silver orthotellurate [R$\bar{3}$] by GW (G0W0@r²SCAN) → computed energy gap 1.3 eV
KRuO$_{3}$ [P2$_{1}$/c], +1% isotropic strain within the (001) plane by hybrid DFT (HSE06) → average volume per atom 20 Å^3/atom
GeSb$_{4}$Se$_{7}$ [P$\bar{3}$m1] by DFT (r2SCAN) → computed minimum vertical band gap 0.235 eV
Os$_{8}$Al [I4/mmm] by DFT (PBEsol) → formation energy from the elements 0.5 eV per atom